Simulation summary

Within RPBE on r2SCAN geometries, one impact of a neutral 25 eV Xe atom on bare Si(100), with buckled dimers (p(2×2)) (incident along the normal, aimed at a point 0.1 Å from the highest Si atom, on a line that passes 0.10 Å from Si at the top and 1.82 Å from Si 1.4 Å below the top, slab at 0 K) (remark: not checked against measurements; the slab is thin for this impact; not converged with the k-mesh; one trajectory, not a mean) is found to have a residual energy change ΔE (relaxed slab and departed species at rest minus unperturbed slab and free projectile) of 5.59 eV.